First-principles data

HSE12s predicts that ScZnAlSn in Pmmm has a polycrystalline shear wave velocity of 2.726 km s⁻¹ and an elastic Debye temperature θ_D of 338.6 K. vdW-DF2 gives KAgO₂ (potassium silver oxide) in C2/m, #12 a polycrystalline shear wave velocity of 2.085 km s⁻¹ and an elastic Debye temperature θ_D of 265.4 K. DFT-PBEsol gives HfV₂In intermetallic in P4/mmm, #123 (at the lattice parameters of HfZr₂In) a polycrystalline shear wave velocity of 1.691 km s⁻¹ and an elastic Debye temperature θ_D of 199.8 K. DFT-PBEsol predicts that Y₃Co₃In intermetallic in Cmcm, #63 has a polycrystalline shear wave velocity of 2.208 km s⁻¹ and an elastic Debye temperature θ_D of 275.8 K. DFT (LDA) gives ZrZnSnAl intermetallic in Pmmm, #47 a polycrystalline shear wave velocity of 2.670 km s⁻¹ and an elastic Debye temperature θ_D of 340.4 K. DFT-r2SCAN predicts that AlAu₃O₆ (aluminum gold oxide) in P-1, #2 has a polycrystalline shear wave velocity of 2.246 km s⁻¹ and an elastic Debye temperature θ_D of 326.2 K. DFT-PBEsol predicts that aluminum monoxide in Imm2, #44 (at the lattice parameters of GaO) has a polycrystalline shear wave velocity of 4.355 km s⁻¹ and an elastic Debye temperature θ_D of 581.8 K. DFT-r2SCAN gives CaLaGaGe (calcium lanthanum gallium germanide) in Amm2, #38 (at the lattice parameters of CaLaGaSi) a polycrystalline shear wave velocity of 2.688 km s⁻¹ and an elastic Debye temperature θ_D of 299.6 K. DFT-r2SCAN predicts that ZnAl₂SnN₄ (zinc aluminum tin nitride) in Pm, #6 has a polycrystalline shear wave velocity of 4.274 km s⁻¹ and an elastic Debye temperature θ_D of 620.4 K. DFT-PBEsol predicts that MnIr2Ga4 in R-3m has a polycrystalline shear wave velocity of 2.177 km s⁻¹ and an elastic Debye temperature θ_D of 296.7 K. PET-OMat-S (machine-learned potential) predicts that Zr4Ni4LiAg in P4/mnc has a polycrystalline shear wave velocity of 2.413 km s⁻¹ and an elastic Debye temperature θ_D of 315.4 K. DFT-r2SCAN gives Ag₂AlGaS₆Zn₂ in P1, #1 a polycrystalline shear wave velocity of 2.478 km s⁻¹ and an elastic Debye temperature θ_D of 301.2 K. DFT-HSE06 predicts that TiWAl₁₀ intermetallic in P312, #149 has a polycrystalline shear wave velocity of 4.135 km s⁻¹ and an elastic Debye temperature θ_D of 545.7 K. DFT-PBEsol gives MoN in Pnma a polycrystalline shear wave velocity of 4.974 km s⁻¹ and an elastic Debye temperature θ_D of 766.3 K. MACE-MPA-0 (machine-learned potential) gives CaRuCuSi₂ (calcium ruthenium copper silicide) in F222, #22 (F222 ordering) a polycrystalline shear wave velocity of 3.127 km s⁻¹ and an elastic Debye temperature θ_D of 405.2 K. DFT-r2SCAN gives YLuSi₂ (yttrium lutetium silicide) in Amm2, #38 a polycrystalline shear wave velocity of 3.319 km s⁻¹ and an elastic Debye temperature θ_D of 397.1 K.